Q: What does rev-vdW-DF2//r2SCAN+rVV10 give for the reaction RuO4 → RuO3* + O* at a full inhibitor layer of butylamine (bound by BuNH2 → C4H10N* + ½ H2; 6.1 per nm²), less one molecule per cell, on bare (111) face of copper (1.48 nm² surface unit cell) (remark: not checked against measurements)?
A: The energy change of reaction from isolated reactants to adsorbed products is -1.94 eV.

Q: What does rev-vdW-DF2//r2SCAN+rVV10 give for the removal of one surface atom as SiF(g) on 4H-SiC(0001), with one OH on each top Si atom, after replacing 6.1 OH per nm² by F (0.98 nm² cell) (remark: not checked against measurements; an upper bound; on the hexagonally stacked one of this polytype's two terraces; the starting surface has a lower form)?
A: The E$_{removal}$ (easiest site found, any ligands from the surface) is 9.31 eV.

Task: estimate the r2SCAN-D4//ωB97X-D3(BJ) result for gaseous GaCl2(NEt2) (name: dichloro(diethylamido)gallium) (remark: this method's mean absolute error is over its lab check's limit).
Answer: ionization energy without geometry relaxation 8.33 eV

Task: estimate the HSE06 on r2SCAN geometries result for a Zn atom (neighbours O at 1.91, 1.92 and 1.96 Å; nearest metal In at 2.81 Å; 2.18 Å from the defect) at an O vacancy (charge +1; the missing O was bonded to 1 In, 1 Ga and 1 Zn; nearest metals In at 1.8 Å, Ga at 2.2 Å, Zn at 2.2 Å, Zn at 2.8 Å and Ga at 3.0 Å) in melt-quenched amorphous InGaZnO$_{4}$ (quench rate 3 K/ps) (remark: a learned potential made the glass; it may ionize in a larger cell; this form is never the stable one in HSE06).
Answer: s-orbital spin population in the atom's PAW sphere 0.030 electrons, p-electron spin moment of the atom within its PAW sphere 0.033 electrons and d contribution to the atomic spin moment inside the PAW sphere 0.012 electrons

Q: What does harmonic transition-state theory on r2SCAN+rVV10//rev-vdW-DF2 give for the splitting of surface-bound PF into adsorbed fluorine and phosphorus atoms on Al/Co-terminated CoAl(110) (remark: the same calculation in rev-vdW-DF2 missed its lab check on barriers; the saddle is mainly another motion than the bond's breaking; the slab's lower magnetic state isn't used)?
A: The log10 k$_{fwd}$ (s⁻¹) at 200 °C is 8.9, the log10 k$_{fwd}$ (s⁻¹) at 300 °C is 9.5, the log10 k$_{fwd}$ (s⁻¹) at 400 °C is 9.9 and the log10 of the backward rate constant in site⁻¹ s⁻¹ at 300 °C and unit coverages is 5.6.

Q: What does LDA give for monoclinic Hf$_{0.5}$Zr$_{0.5}$O$_{2}$ (P21/c) alloyed with Sn at 6.25% of the metal sites (-2% biaxial strain relative to the polar phase's (001) plane, lowest-energy orientation for this phase, one Hf$_{15}$Zr$_{15}$Sn$_{2}$O$_{64}$ SQS cell) (remark: not checked against measurements)?
A: The shortest cell edge in the pseudocubic setting is 4.896 Å, the intermediate-length cell edge in the pseudocubic setting is 5.097 Å and the longest edge of the pseudocubic cell is 5.310 Å.

Task: estimate the ωB97M-V/SMD//B3LYP-D4 with no outer waters result for the [CaCl(OH)(H$_{2}$O)$_{5}$] species in an aqueous medium (distorted pentagonal bipyramidal, singlet).
Answer: Ca–Cl Wiberg bond index 0.14, lowest Ca–H2O bond order (Wiberg) 0.04, largest Ca–O(water) Wiberg bond index 0.06 and Ca-OH bond order (Wiberg) 0.05

Task: estimate the HSE06 result for substitutional Au neighboring substitutional Al ($\mathrm{Au_{Si}}$–$\mathrm{Al_{Si}}$) in diamond cubic elemental silicon (M$_{tot}$ = 2 μ_B at q = 0, M$_{tot}$ = 1 μ_B at q = -1) (remark: the spin is unsure; such values missed their lab check).
Answer: emission bandwidth at 0 K for electron capture by a center of charge 0 0.11 eV and PL band width W(0 K) for hole capture by the -1 state 0.10 eV

Q: What does r2SCAN+rVV10 give for ZrO$_{2}$ (polar orthorhombic Pca2₁) doped with Gd on 6.25% of the cation sublattice and charge-balanced by vacancies on 1.56% of O sites ((111) epitaxial film, 0% biaxial strain, alloy modeled by one Zr$_{30}$Gd$_{2}$O$_{63}$ SQS) (remark: not checked against measurements; 4f levels left out)?
A: The computed bandgap energy (counting any defect levels) is 3.96 eV.

Q: What does r2SCAN give for the O atom (of those within 4 Å) whose 1s level changes most at an O vacancy holding one H (charge -1; with two electrons trapped on metals) in amorphous InZnO_x (In/Zn = 2/1) (remark: such values missed their lab check; a learned potential made the glass; most sites may ionize in a larger cell; some sites aren't minima in HSE06; most sites include a lasting rearrangement of the glass; most sites are probably less stable than at charge +1)?
A: The average absolute ¹⁷O quadrupole coupling constant C_Q for 4 sites is 3.73 MHz, the minimum magnitude of the ¹⁷O quadrupolar coupling constant C_Q over 4 sites is 2.78 MHz, the upper end of the range of ¹⁷O C_Q magnitudes across 4 sites is 5.22 MHz and the standard deviation (1σ) of the magnitude of the ¹⁷O quadrupolar coupling constant C_Q over 4 sites is 1.08 MHz.

Q: What does rev-vdW-DF2//r2SCAN+rVV10 give for the reaction Zr* + 4 F* + Hhfac(g) → ZrF3(hfac)(g) + HF(g) at the added Zr atom (originally bonded to 6 F) on β-ZrF$_{4}$(100) slab with one ZrF$_{4}$ unit added (surface unit cell of 1.54 nm²) (remark: r2SCAN+rVV10 missed its lab check on which materials etch)?
A: The overall ΔE per removed atom is 1.36 eV.

Q: What does LC-ωPBE-D3(BJ)/SMD//B3LYP-D4 give for the aqueous reaction CH3COOH + In(OH)2(PH2)(H2O) → In(OH)2(OC(O)(CH3))(H2O) + PH3 (undissociated molecules at 1 mol/L in pure water, no explicit solvent) (remark: checked against only a few measurements)?
A: The G(products) − G(reactants) at 25 °C is -2.8 kJ/mol.

Q: What does PBEsol give for rutile TiO2 with 2 Al for Ti and 1 O vacancy in 16 formula units (lowest arrangement found, (101) film clamped to the lattice of IrO2, space group P1, the ideal rutile cell's axes) (remark: the same calculation in r2SCAN+rVV10 missed its lab check; the rutile cell can't hold a distortion that may lower it; functionals give different space groups; for one orientation of the dopants; the cell is polar, so this may be a frozen ferroelectric's response; r2SCAN+rVV10 missed a lab check of how strain shifts anatase's soft mode; undoped rutile TiO2 comes out much too soft)?
A: The frequency of the soft mode polarized along a is 76 cm-1, the soft-mode frequency ω$_{s}$ in the b direction is 76 cm-1, the c-axis soft-mode frequency is 50 cm-1, the soft-mode dielectric strength normalised to the sum over all polar phonons (E ∥ a) is 0.51, the soft-mode fraction of the ionic dielectric constant along b is 0.40 and the soft-mode fraction of the ionic dielectric constant along c is 0.80.

Task: estimate the HSE06 (partly with r2SCAN force constants) + T-matrix and Boltzmann transport result for substitutional Zr on the B site ($\mathrm{Zr_{B}}$) in cubic boron nitride (charge +1, defect conc. 1E20 cm-3, w/o free-carrier scattering) (remark: the same calculation in r2SCAN missed its lab check on dopants that give free carriers; the defect's scattering is probably a little low; from a small supercell, whose images affect the defect strongly).
Answer: avg. phonon-defect scattering rate (ΔIFC only, f = 3 THz) 1.8 ns⁻¹, avg. phonon-defect scattering rate (ΔIFC only, f = 4 THz) 7.1 ns⁻¹, avg. phonon-defect scattering rate (ΔIFC only, f = 6 THz) 77 ns⁻¹, avg. phonon-defect scattering rate (ΔIFC only, f = 8 THz) 540 ns⁻¹, avg. phonon-defect scattering rate (ΔIFC only, f = 12 THz) 200 ns⁻¹ and avg. phonon-defect scattering rate (ΔIFC only, f = 16 THz) 140 ns⁻¹

Q: What does r2SCAN+rVV10 give for the reaction O-[C2H6ClSi]* + MoCl5 → O-MoCl4* + [C2H6ClSi]Cl at a full inhibitor layer of dichlorodimethylsilane (bound by SiMe2Cl2 + H* → SiC2H6Cl* + HCl; 2.8 per nm²) on amorphous SiO$_{2}$ surface with an OH density of 4.1 nm⁻² (1.45 nm² surface unit cell) (remark: an unconfirmed saddle; one patch of a glass that a learned potential made; the slab has a lower form)?
A: The reacting Si-Cl distance at the transition state is 2.27 Å, the reacting Mo-O distance at the transition state is 2.87 Å, the reacting Si-O distance at the transition state is 1.83 Å and the reacting Mo-Cl distance at the transition state is 2.44 Å.

Q: What does DD-RSH-CAM give for substitutional Pt on the Al site ($\mathrm{Pt_{Al}}$) in CuAu-I AlGaAs$_{2}$ (atomically ordered alloy) (remark: spin-orbit coupling matters here, and is left out; less sure for a partly filled d or f shell)?
A: The (+/0) thermodynamic transition level above the valence band edge is 0.46 eV, the (+/0) thermodynamic transition level below the conduction band edge is 1.58 eV, the (0/-) thermodynamic transition level above the valence band edge is 0.85 eV, the (0/-) thermodynamic transition level below the conduction band edge is 1.18 eV, the (-/2-) thermodynamic transition level above the valence band edge is 1.61 eV and the (-/2-) thermodynamic transition level below the conduction band edge is 0.43 eV.